Within r2SCAN+D3(BJ), a substitutional arsenic impurity at the selenium site (As_Se) in Ga3InTe3Se [#156] (1 in 4) (remark: doubtful: the moment doesn't fit the electron count, so bands are partly filled on this k-mesh) is found to have a total magnetization of the cell of 0.556 Bohr magnetons and a maximum atom-resolved spin moment of 0.052 Bohr magnetons.
Zn2Hg2S3Se [#8] was studied in r²SCAN, where its computed largest spacing between adjacent energy levels near the Fermi level equals 0.783 eV and its computed HOMO-LUMO energy gap ΔE_HL equals 0.783 eV.
TiAlSiN [#186] was studied in r²SCAN, where its length of lattice vector a equals 2.830 Å, its cell length c equals 13.84 Å, its mass per unit volume equals 4.045 g/cm^3, its avg. NN distance r_NN equals 2.198 Å and its minimum interatomic distance equals 1.899 Å.
A substitutional lead impurity at the antimony site (Pb_Sb) in Pd6Ge2Sb [#157] (1 in 6) was studied in PET-OMat-S (machine-learned potential), where its energy of substitution equals 0.94 eV.
L12 Ir3Ta (311) [#221] (4.7 Å film) was studied in GGA-PBEsol, where its work function Φ equals 4.93 eV.
TiPt2S2Se4 [P-3m1] was studied in rVV10, where its density of states within about 0.4 eV of the Fermi energy equals 0.404 states/eV per atom.
Ga4BNP4 (010) [#8] (7.2 Å film) was studied in HSE06, where its computed lowest direct bandgap equals 1.894 eV.
ZnMg3O4 (010) [#8] (6.6 Å film) was studied in rigid-ion Morse (force field), where its surface energy σ equals 1.27 J/m².
Within GGA-PBEsol, a neutral Sr vacancy in SrTiPd6 [P4/mmm] (32-atom cell) is found to have a density of states within about 0.4 eV of the Fermi energy of 0.745 states/eV per atom.
Ga4Ba3Si2 [#12] was studied in r²SCAN, where its minimum interatomic distance equals 2.473 Å.
Within r²SCAN, ZnNiCoZr (110) [#216] (6.3 Å film) is found to have a density of states within about 0.2 eV of the Fermi energy of 0.748 states/eV per atom.
Within r²SCAN, a substitutional cadmium impurity at the niobium site (Cd_Nb) in rhombohedral perovskite potassium niobate (1 in 7) is found to have a computed largest spacing between adjacent energy levels near the Fermi level of 2.957 eV and a computed HOMO-LUMO energy gap ΔE_HL of 0.044 eV.